A neutral Se vacancy (V_Se) in Cd3SeTe2 (C2) (24-atom cell, from the pure elements) was studied in DFT-PBEsol, where its energy of formation equals 2.08 eV.